| crystal | symmetry | theory | result |
|---|---|---|---|
| Rb2N2Cl | C2/m | r2SCAN+rVV10 | effective electron mass at 2° to the a direction 1.3 m0; electron m* (∥ b) 3.2 m0; m_e* at 2° from the ab-plane normal 23 m0 |
| Bi2TmO4Cl | P4/mmm | r2SCAN | ab-plane effective electron mass 0.25 m0; electron effective mass m_e* along the c direction 0.43 m0 |
| orthorhombic perovskite ScTbO3 | - | r2SCAN | electron m* (∥ b) 1.7 m0; m_e*[100] 3.1 m0; electron effective mass m_e* along the c direction 5.0 m0 |
| Ag3ClF4 | Cc | r2SCAN | electron m* (∥ b) 1.1 m0; m_e* at 9° from the ab-plane normal 3.5 m0; effective electron mass at 9° to the a direction 3.9 m0 |